{"formula": "tetragonal Ga4Cu3MgY2", "sg": "P-4m2", "xc": "r²SCAN", "unscreened Drude ħω_p [eV]": 5.53, "minimum Drude plasma frequency over polarization directions [eV]": 4.71, "ħω of the lowest plasmon [eV]": 13.89, "plasmonic figure of merit −ε′/ε″ at 633 nm": 0.21, "solar-weighted absorptance of an optically thick sample [%]": 36, "light transmittance τv of a 10 nm layer [%]": 31}
{"formula": "monoclinic Ag3Pt4", "sg": "Cm", "xc": "r²SCAN", "unscreened Drude ħω_p [eV]": 3.14, "minimum Drude plasma frequency over polarization directions [eV]": 3.02, "ħω of the lowest plasmon [eV]": 23.68, "plasmonic figure of merit −ε′/ε″ at 633 nm": 0.52, "solar-weighted absorptance of an optically thick sample [%]": 31, "light transmittance τv of a 10 nm layer [%]": 20}
{"formula": "cubic AgPdHfMg", "sg": "F-43m", "xc": "r²SCAN", "unscreened Drude ħω_p [eV]": 5.27, "ħω of the lowest plasmon [eV]": 12.21, "plasmonic figure of merit −ε′/ε″ at 633 nm": 0.30, "solar-weighted absorptance of an optically thick sample [%]": 38, "light transmittance τv of a 10 nm layer [%]": 43, "average interband ε₂ between 800 and 2500 nm": 30}
{"formula": "tetragonal Sn4Pd3IrCa2", "sg": "P-4m2", "xc": "r²SCAN", "unscreened Drude ħω_p [eV]": 4.44, "minimum Drude plasma frequency over polarization directions [eV]": 1.89, "ħω of the lowest plasmon [eV]": 12.55, "plasmonic figure of merit −ε′/ε″ at 633 nm": 0.77, "solar-weighted absorptance of an optically thick sample [%]": 36, "light transmittance τv of a 10 nm layer [%]": 39}